First-principles data

With HSE06, we obtain for Na4KI5 (Immm) a lowest q = 0 optical phonon frequency ν_opt (minus sign if imaginary) of 28.49 1/cm.
With r²SCAN, we obtain for La4N2Se3 (C2/c) a lowest q = 0 optical phonon frequency ν_opt (minus sign if imaginary) of 69.02 1/cm.